Simulation summary

Q: What does HSE06 give for P on O's site in HfZrO4 in P-1 (an ordered alloy, on the 2i site with 1 Hf + 2 Zr + 1 O neighbours at a mean 2.20 Å)?
A: The nearest-neighbour distance d_NN of P (neighbour: Zr), charge -1 is 2.41 Å and the magnitude of the P displacement from its lattice site for defect charge -1 is 0.91 Å.

Q: What does DD-RSH-CAM give for interstitial P in ZrO2 in Pca21 (remark: the guest may have taken a host atom's site; this charge state isn't settled)?
A: The nearest-neighbour distance d_NN of P (neighbour: Zr), charge -3 is 2.40 Å.